Simulation summary

Task: estimate the PBEsol result for trigonal CaHgZnTe3 [P3m1] (remark: doubtful: the cell is unstable against strain in DFT).
Answer: c11 44.89 GPa, c12 30.44 GPa, c13 26.23 GPa, c33 73.90 GPa and c44 -26.97 GPa

Task: estimate the PBEsol result for hexagonal Au2PdSn [P-6m2] (remark: doubtful: the cell is unstable against strain in DFT).
Answer: c11 102.1 GPa, c12 125.9 GPa, c13 107.4 GPa, c33 157.2 GPa and c44 31.55 GPa

Task: estimate the PET-OMat-S (machine-learned potential) result for cubic AuCuIn [F-43m].
Answer: c11 69.78 GPa, c12 80.02 GPa and c44 -4.13 GPa

Q: What does r²SCAN give for delta-TiH2 (remark: doubtful: the cell is unstable against strain in DFT)?
A: The c11 is 104.2 GPa, the c12 is 171.2 GPa and the c44 is -38.25 GPa.